Simulation summary

| Crystal | Symmetry | System | Theory | Remark | Single stable charge state of the dopant [e] |
|---|---|---|---|---|---|
| BiSbTe3 | P2/m, No. 10 | scandium incorporated on the antimony sublattice (ScSb), atomically ordered alloy | DD-RSH-CAM | this method missed its lab check | 0.00 |
| luzonite Ga3AlAs4 | P-43m | Sc on Ga's site, an ordered alloy | r2SCAN with HSE06 band edges | - | 0.00 |